amorphous InGaZnO4 of low density (5.24 g/cm³), In atom (bonded to 4 O; 3.97 Å from the defect) at an O vacancy holding one H (charge +1; as H on metal; the missing O was bonded to 2 Ga and 1 Zn; nearest metals Ga at 1.8 Å, Ga at 2.1 Å, Zn at 2.7 Å, In at 3.6 Å and In at 3.9 Å); DFT-r2SCAN (remark: not checked against measurements; a learned potential made the glass; without the cell's charged background, about 0.2 eV higher per unit of positive charge; with the core hole its sign may differ); initial-state In 1s binding-energy shift (relative to its element's mean in the defect-free film) 0.40 eV; initial-state In 1s binding-energy shift (relative to the same atom without the defect) 0.08 eV